Crystal & Case & Theory & Remark & Energy relative to 0.5 rutile TiO2 + 0.25 corundum Al2O3 [meV per formula unit] \\
\hline
rutile-type TiO2 with 4 substitutional Al on the Ti sublattice and 2 vacancies on the O sublattice per 8-formula-unit cell & most stable configuration found, fully relaxed cell & HSE06 on r²SCAN+rVV10 geometries & not checked against measurements; the rutile cell is probably only metastable & 350.6 \\